DFT results

According to HSE06, Lu2TaN3O (space group Immm) has a ΔH_f of -1.71 eV atom⁻¹.